| compound | space group | method | polycrystalline longitudinal sound velocity [km s⁻¹] | transverse wave speed c$_T$ in a polycrystalline solid [km s⁻¹] | Debye temperature from elastic constants [K] |
|---|---|---|---|---|---|
| In2Al2BAs4P | Cm | PET-OMat-S+D3(BJ) (machine-learned potential) | 4.977 | 2.675 | 317.3 |
| ordered Sn$_{0.5}$Si$_{0.1}$Ge$_{0.4}$ | Cm, no. 8 | SevenNet-0 (machine-learned potential) | 3.429 | 1.570 | 170.7 |
| WNi4 | C2/m | r2SCAN | 5.053 | 2.236 | 328.7 |
| Rb$_2$TaCl$_6$ | Fm$\bar{3}$m, no. 225 | PET-MAD-S 1.6 (machine-learned potential) | 2.634 | 1.501 | 163.1 |
| Ni5Ge | Cmme | PBEsol | 5.878 | 2.868 | 434.7 |
| Sc$_2$Zr$_6$SO | Fm$\bar{3}$m, no. 225 | PBEsol | 5.883 | 3.203 | 389.6 |
| Hf$_2$AgPdCu$_2$ | I4/mmm, no. 139 | r2SCAN | 4.377 | 2.182 | 287.8 |
| HfZr$_7$Au$_8$In$_4$ | Amm2, no. 38 | PBEsol | 4.327 | 2.276 | 280.1 |